DFT results

amorphous HfO2 with 6.7 F per nm², reaction MoO2Cl2 → MoO2Cl* + Cl* at a full inhibitor layer of (dimethylamino)trimethylsilane (bound by SiMe3(NMe2) + F* → C2H6N* + SiC3H9F; 2.5 per nm²), less one molecule per cell,, 1.19 nm² cell, gas at 10 Pa by transition-state theory on ωB97M-V//r²SCAN+rVV10 (remark: not checked against measurements; one patch of a glass that a learned potential made; the slab has a lower form; with estimated vibrations) -> log k (base 10, k in s⁻¹) for the surface reaction from the adsorbed state at 400 °C 7.3
amorphous SiO2 film surface with an areal OH density of 4.1/nm², reaction O-H* + HfCl4 → O-HfCl3* + HCl at a full inhibitor layer of phenylphosphonic acid (bound by PhPO3H2 + OH* → PC6H6O3* + H2O; 3.4 per nm²), less one molecule per cell,, 1.45 nm² supercell, gas pressure 10 Pa by transition-state theory on HSE06-D3(BJ)//r²SCAN+rVV10 (remark: not checked against measurements; one patch of a glass that a learned potential made; the slab has a lower form; with estimated vibrations) -> log k (base 10, k in s⁻¹) for the surface reaction from the adsorbed state at 250 °C -3.0
clean tungsten (110) surface, reaction HfCp(NMe2)3 → Hf(C5H5)(NMe2)2* + NMe2* (HfCp(NMe2)3 = (cyclopentadienyl)tris(dimethylamido)hafnium) at a full inhibitor layer of butanethiol (bound by BuSH → C4H9S* + ½ H2; 6.1 per nm²), 1.48 nm² supercell, gas pressure 10 Pa by transition-state theory on optB88-vdW//r²SCAN+rVV10 (remark: not checked against measurements; from a constrained structure, not a true saddle; with estimated vibrations) -> log k (base 10, k in s⁻¹) for the surface reaction from the adsorbed state at 250 °C -82.4
bare TiN(100), reaction Ru(tmm)(CO)3 → Ru(tmm)(CO)2* + CO* (Ru(tmm)(CO)3 = tricarbonyl(trimethylenemethane)ruthenium) at a full inhibitor layer of 1,2-ethanedithiol (bound by ethanedithiol → C2H5S2* + ½ H2; 3.4 per nm²), less one molecule per cell,, 1.78 nm² cell, gas at 10 Pa by transition-state theory on rev-vdW-DF2//r²SCAN+rVV10 (remark: not checked against measurements; from a constrained structure, not a true saddle; its electronic state is in doubt; the reference layer relaxed to a lower form; the top may be a constrained point on the way into the layer; with estimated vibrations) -> log k (base 10, k in s⁻¹) for the surface reaction from the adsorbed state at 250 °C 0.3